Simulation summary

PBEsol gives HfNi4Au (space group F-43m) a density of states N(E) averaged over approximately E_F ± 0.4 eV of 0.746 states/eV per atom.
SG4 predicts that YSnSi (space group Fdd2) has a density of states N(E) averaged over approximately E_F ± 0.4 eV of 0.406 states/eV per atom.
GAM gives a bismuth dopant on an antimony site in Pt6CuSb (space group Fm-3m) (on 1 of 4 sublattice sites) a density of states N(E) averaged over approximately E_F ± 0.4 eV of 0.749 states/eV per atom.
rev-vdW-DF2 gives Ag substituting for Cu (site 2 of 2) in Cu3SbTe4 (space group I-42m) (1 in 12) a density of states N(E) averaged over approximately E_F ± 0.4 eV of 0.426 states/eV per atom.
r²SCAN+SOC gives a tantalum dopant on a niobium site (7-fold site) in Nb3B4 (space group C2/m) (on 1 of 15 sublattice sites) a density of states N(E) averaged over approximately E_F ± 0.4 eV of 0.285 states/eV per atom.
r²SCAN+rVV10 predicts that Cr3Ir (space group Pm-3n) has a density of states N(E) averaged over approximately E_F ± 0.4 eV of 1.288 states/eV per atom.
MS-PBEl predicts that a neutral Au interstitial in Au9CuIn2 (space group P4/mmm) (24-atom cell) has a density of states N(E) averaged over approximately E_F ± 0.4 eV of 0.305 states/eV per atom.
PBEsol gives a germanium dopant on an aluminum site in Sr3TaAl2O9 (space group P-3m1) (on 1 of 6 sublattice sites) a density of states N(E) averaged over approximately E_F ± 0.4 eV of 0.305 states/eV per atom.
PBEsol gives Ni substituting for Co (next to 6 Ge and 3 Hf) in HfCoGe (space group P-62c) (1 in 12) a density of states N(E) averaged over approximately E_F ± 0.4 eV of 0.433 states/eV per atom.
r²SCAN+rVV10 predicts that ScTaCr4 (space group F-43m) has a density of states N(E) averaged over approximately E_F ± 0.4 eV of 0.585 states/eV per atom.
PBEsol predicts that a neutral missing copper atom in TiCo4Cu (space group F-43m) (24 atoms/cell) has a density of states N(E) averaged over approximately E_F ± 0.4 eV of 1.253 states/eV per atom, a spin polarization around the Fermi energy of -50.05 %, a total spin moment m_s of the cell of 16.05 μB and a largest local magnetic moment (spin contribution) of 1.182 μB.
PBEsol predicts that a neutral missing iron atom in Fe2ZnGa (space group P4/mmm) (32 atoms/cell) has a density of states N(E) averaged over approximately E_F ± 0.4 eV of 0.733 states/eV per atom, a spin polarization around the Fermi energy of -56.05 %, a total spin moment m_s of the cell of 31.07 μB and a largest local magnetic moment (spin contribution) of 2.242 μB.
r2SCAN predicts that a lithium dopant on a rhodium site in B2 rhodium aluminide (space group Pm-3m) (on 1 of 32 sublattice sites) has a density of states N(E) averaged over approximately E_F ± 0.4 eV of 0.283 states/eV per atom.
PBEsol gives a neutral missing silicon atom in LaMnSiN (space group P4/nmm) (32 atoms/cell) a density of states N(E) averaged over approximately E_F ± 0.4 eV of 0.505 states/eV per atom, a spin polarization around the Fermi energy of 7.44 %, a total spin moment m_s of the cell of 6.301 μB and a largest local magnetic moment (spin contribution) of 1.587 μB.
r2SCAN gives Zr2WSi2 (space group P4/mbm) a density of states N(E) averaged over approximately E_F ± 0.4 eV of 0.344 states/eV per atom, a c13 of 114.2 GPa, a c33 of 260.1 GPa, a c44 of 144.5 GPa, a ν_VRH of 0.235 and a polycrystalline longitudinal sound velocity of 6.381 km s⁻¹.
HSE06 gives a neutral indium-on-gold antisite defect (site 1 of 3) in Ca2Au4InAl3 (space group P-4m2) (30 atoms/cell) a density of states N(E) averaged over approximately E_F ± 0.4 eV of 0.337 states/eV per atom.
LDA gives a scandium dopant on a titanium site in TiMo3 (space group Fm-3m) (on 1 of 8 sublattice sites) a density of states N(E) averaged over approximately E_F ± 0.4 eV of 0.840 states/eV per atom.
HSE06 gives a neutral gold-on-ruthenium antisite defect in Nb6RuAu (space group Pm-3) (32 atoms/cell) a density of states N(E) averaged over approximately E_F ± 0.4 eV of 0.695 states/eV per atom.
HISS gives a neutral Mo-on-Nb antisite (site 2 of 4) in Nb7Mo (space group P4/mmm) (32-atom cell) a density of states N(E) averaged over approximately E_F ± 0.4 eV of 1.020 states/eV per atom.
AM05 gives Sc2Ti2BiSb (space group I4mm) a density of states N(E) averaged over approximately E_F ± 0.4 eV of 1.138 states/eV per atom.
HSE06 predicts that a neutral copper-on-tantalum antisite defect in TaCu2Zn3 (space group P4/mmm) (24 atoms/cell) has a density of states N(E) averaged over approximately E_F ± 0.4 eV of 0.287 states/eV per atom.
MVS predicts that a niobium dopant on a tantalum site in Ba3Ta2O7 (space group I4/mmm) (x_Nb = 25%) has a density of states N(E) averaged over approximately E_F ± 0.4 eV of 0.255 states/eV per atom.
HSE06 gives a zinc dopant on a gallium site (10-fold site) in MoGa5 (space group C2/c) (on 1 of 30 sublattice sites) a density of states N(E) averaged over approximately E_F ± 0.4 eV of 0.199 states/eV per atom.
HISS gives ThNiAl (space group P31m) a density of states N(E) averaged over approximately E_F ± 0.4 eV of 0.354 states/eV per atom.
HSE06 predicts that Sn substituting for Ni in NiB (space group Cmcm) (1 in 12) has a density of states N(E) averaged over approximately E_F ± 0.4 eV of 0.249 states/eV per atom.
SG4 gives Sc2Ru12P7 (space group P-6) a density of states N(E) averaged over approximately E_F ± 0.4 eV of 0.538 states/eV per atom.
r²SCAN+D3(BJ)-ATM predicts that a fluorine dopant on an oxygen site (next to 2 Sc, 1 V and 1 Zn) in ScZnVO4 (space group Imma) (on 1 of 16 sublattice sites) (remark: doubtful: the cells may differ in a second way, such as a distortion that only some of them made, so their differences needn't come from the stated change) has a density of states N(E) averaged over approximately E_F ± 0.4 eV of 0.190 states/eV per atom.
PBEsol predicts that Ta3HfO8 (space group Pmmm) has a density of states N(E) averaged over approximately E_F ± 0.4 eV of 0.404 states/eV per atom.
rVV10 predicts that an aluminum dopant on a sulfur site (3-fold site) in Sb2AsS2 (space group C2/m) (x_Al = 12.5%) has a density of states N(E) averaged over approximately E_F ± 0.4 eV of 0.233 states/eV per atom.
HSE06 predicts that Rh2Al5 (space group P6_3/mmc) has a density of states N(E) averaged over approximately E_F ± 0.4 eV of 0.114 states/eV per atom.
LDA gives Sr2Pt5Ag5 (space group Pmmm) a density of states N(E) averaged over approximately E_F ± 0.4 eV of 0.402 states/eV per atom.
optB88-vdW gives a neutral hafnium-on-palladium antisite defect (site 2 of 5) in HfMnPd14 (space group P4/mmm) (32 atoms/cell) (remark: doubtful: the average over energy may be far from the value at the Fermi level itself, and can even change the other way) a density of states N(E) averaged over approximately E_F ± 0.4 eV of 0.880 states/eV per atom.